B3LYP-D4/C-PCM with no outer waters predicts that [Ir(C2H4NO2)(H2O)4]²⁺(aq) (octahedral, singlet, ligand bound by 1 amine N and 1 carboxyl O; ligand, in any protonation state: glycinate) has a highest harmonic vibrational frequency of 3775 cm^-1.
B3LYP-D4/C-PCM with no outer waters gives the [La(SO4)(OH)(H2O)6] species in an aqueous medium (distorted dodecahedral, singlet, ligand bound by 1 sulfuryl O; ligand, in any protonation state: sulfate) a highest harmonic vibrational frequency of 3840 cm^-1.
B3LYP-D4/C-PCM with no outer waters predicts that [Ag(C3H2O4)2]³⁻ dissolved in water (linear, singlet, ligand bound by 2 carboxyl O; ligand, in any protonation state: malonate) has a highest harmonic vibrational frequency of 3126 cm^-1.
B3LYP-D4/C-PCM with no outer waters gives the [Pd(C2H3O2)2(H2O)2] species in an aqueous medium (square planar, singlet, ligand bound by 2 carboxyl O; ligand, in any protonation state: acetate) a highest harmonic vibrational frequency of 3756 cm^-1.